First-principles data

Q: What does PBEsol on r²SCAN+rVV10 geometries give for a freestanding HfO₂ membrane with (211) faces and 5 cation layers, derived from the antipolar orthorhombic Pbca polymorph (indexed on a 10.0 × 5.2 × 5.0 Å cell, with 4 H2O taken up on each face per 89 Å² cell) (remark: not checked against measurements; sensitive to the arrangement of H)?
A: The abs. face-to-face vacuum-level offset is 0.20 eV.

Q: What does r2SCAN meta-GGA give for a Ga atom (bonded to 5 O; 2.37 Å from the defect) at an O vacancy holding two H (charge +2; as one H on metal and a hydroxyl; the missing O was bonded to 3 In and 1 Zn; nearest metals In at 2.1 Å, In at 2.1 Å, In at 2.6 Å, Zn at 2.7 Å and Ga at 3.2 Å) in a-InGaZnO₄ model prepared by cooling at 3 K/ps (remark: such values missed their lab check; a learned potential made the glass)?
A: The ⁷¹Ga quadrupole coupling C_Q (eQV_zz/h) is -9.6 MHz and the EFG tensor asymmetry is 0.80.

Task: estimate the HSE06 ΔSCF on r²SCAN+rVV10 geometries result for a Hf atom (in C6H21HfN3O4Ta; bonded to 3 N and O) of the adsorbed product of the step Ta-O-H* + Hf(NMe2)4 → Ta-O-Hf(NMe2)3* + HNMe2 (earlier: TaCl5 binds at O-H and loses Cl as HCl, then H2O replaces the grafted group's Cl with OH, releasing HCl (four times)) on (101)-oriented α-cristobalite SiO₂ with a single-silanol surface concentration of 4.9 × 10¹⁴ cm⁻² (coverage 0.61 per nm²) (remark: not checked against measurements; the product may have lower forms; less sure for a transition metal in a compound).
Answer: Hf 4f7/2 BE shift vs. Hf coordinated by 4 N in a free TDMAH molecule 0.44 eV

Task: estimate the detailed balance with unit sticking on rev-vdW-DF2 result for Si(CH3)3(OH) adsorbed on Ru(0001) (remark: this method missed its lab check on binding energies).
Answer: log10 of the thermal desorption rate constant k_des in s⁻¹ at 200 °C 7.5, log10 of the thermal desorption rate constant k_des in s⁻¹ at 300 °C 9.0 and log10 of the thermal desorption rate constant k_des in s⁻¹ at 400 °C 10.1

Q: What does RPBE on r²SCAN geometries give for an added Y atom in a-Ta₄N₅ (relaxed from the largest voids, mean over sites) (remark: the same calculation in r2SCAN missed its lab check; a learned potential made the glass; the glass settled further at some sites; single hops understate the barrier to diffusion)?
A: The lowest barrier for a single hop is 1.95 eV and the dissolution energy at the saddle point of the lowest-barrier hop, relative to bulk Y is 0.40 eV.

Task: estimate the r²SCAN+rVV10 result for fluorinated α-Al₂O₃(0001) with 15.3 μ-F per nm², after adsorbing 2.9 HF/nm² (1.37 nm² cell) (remark: a rebuilt layer, which a real surface needn't reach).
Answer: valence band edge of the slab, referenced to the vacuum level -8.29 eV and E_LUMO − E_vac of the slab -1.50 eV

Task: estimate the vdW-DF2 result for NF₃ adsorbate on the clean (110) surface of molybdenum (coverage 0.89 per nm², reacted: split into N (on Mo) and 3 × F (on Mo), 3 F-N bonds opened) (remark: the same calculation in r2SCAN+rVV10 missed its lab check; other products may be lower).
Answer: reaction energy for chemisorption from the gas, with reaction at the surface (negative = exothermic) -12.18 eV

Q: What does r²SCAN ΔSCF give for an O atom (neighbours In at 2.10 Å (which has 6 O), In at 2.11 Å (6 O), Zn at 2.20 Å (4 O), Zn at 2.22 Å (4 O); 2.58 Å from the defect) at interstitial H (charge -1; as H on metal; nearest metals Zn at 1.7 Å, Zn at 1.8 Å, Zn at 1.9 Å, In at 3.3 Å and In at 3.3 Å) in amorphous InGaZnO_x (In/Ga/Zn molar ratio 5/1/3) (remark: not checked against measurements; a learned potential made the glass; usually not the lowest form at this charge; without the cell's charged background, about 0.2 eV higher per unit of positive charge)?
A: The XPS chemical shift ΔE_b of the O 1s level relative to its mean in the defect-free film is -0.76 eV.